Computed values

Formula  Symmetry  Case  Method  Remark  ²⁹Si isotropic hyperfine coupling constant [MHz]  A_dip(²⁹Si) (A∥ = A_iso + 2A_dip) [MHz]
4H-SiC  P6_3mc  native C interstitial (C_i), 4H polytype, charge +1, spin 1/2, about C1 symmetry, nucleus: Si with 4 C at 1.83 to 1.88 Å, 2.58 Å from the atom with the most spin, mean of 2 alike  HSE  the isotropic part lacks core polarization  -66.6  -6.66
Si  -  C at an interstitial site paired with substitutional Al (C_i–Al_Si), charge 0, spin 1/2, about C2v symmetry, nucleus: Si with 4 Si at 2.34 to 2.36 Å, 5.26 Å from the atom with the most spin, mean of 4 alike  HSE  the isotropic part lacks core polarization  -11.5  -1.45
beta-Si3N4  -  Ta at an interstitial site (Ta_i), charge +3, spin 1, about S6 symmetry, nucleus: Si with 4 N at 1.69 to 1.78 Å, 2.86 Å from the atom with the most spin, mean of 6 alike  HSE  the isotropic part lacks core polarization  -3.94  -0.45
low quartz (SiO2)  -  C at the Si position paired with Al at the Si position (CSi–AlSi), charge +1, spin 1, about C1 symmetry, nucleus: Si with 4 O at 1.60 to 1.66 Å, 1.66 Å from the atom with the most spin  DD-PBE0 on HSE06 geometries  the isotropic part lacks core polarization  19.5  -0.33